## Bi3AsS3 [P2_1/m, no. 11], neutral As vacancy defect (Vac_As), 28-atom cell
r2SCAN meta-GGA results
average outward displacement of the defect's nearest neighbors: 0.007 angstrom
largest displacement magnitude among host-lattice atoms: 0.817 angstrom

## Ge2SiC [Pm, no. 6], neutral C vacancy defect (Vac_C) (site 1 of 3), 24-atom cell
r2SCAN meta-GGA results
average outward displacement of the defect's nearest neighbors: -0.131 angstrom
largest displacement magnitude among host-lattice atoms: 0.396 angstrom

## PdCu2In [P4/mmm, no. 123], neutral In vacancy defect (Vac_In), 32-atom cell
r2SCAN meta-GGA results
average outward displacement of the defect's nearest neighbors: -0.083 angstrom
largest displacement magnitude among host-lattice atoms: 0.104 angstrom

## Sr3Nb4O12 [Im-3, no. 204], neutral antisite Sr on the Nb sublattice (Sr_Nb), 38-atom cell
r2SCAN meta-GGA results
average outward displacement of the defect's nearest neighbors: 0.278 angstrom
largest displacement magnitude among host-lattice atoms: 0.663 angstrom

## Ge6SiC [R3m, no. 160], neutral Ge vacancy defect (Vac_Ge) (site 1 of 6), 32-atom cell
r2SCAN meta-GGA results
average outward displacement of the defect's nearest neighbors: -0.600 angstrom
largest displacement magnitude among host-lattice atoms: 2.165 angstrom

## InGa3S4 [R3m, no. 160], neutral S vacancy defect (Vac_S) (site 2 of 4), 32-atom cell
r2SCAN+D3(BJ) results
average outward displacement of the defect's nearest neighbors: -0.231 angstrom
largest displacement magnitude among host-lattice atoms: 0.234 angstrom

## Hf2AlN MAX phase [P63/mmc], neutral N-on-Al antisite, 32-atom cell
r2SCAN meta-GGA results
average outward displacement of the defect's nearest neighbors: -0.028 angstrom
largest displacement magnitude among host-lattice atoms: 0.223 angstrom

## InGaPAs [P2, no. 3], neutral antisite In on the As sublattice (In_As) (site 2 of 2), 24-atom cell
r2SCAN meta-GGA results
average outward displacement of the defect's nearest neighbors: 0.117 angstrom
largest displacement magnitude among host-lattice atoms: 0.196 angstrom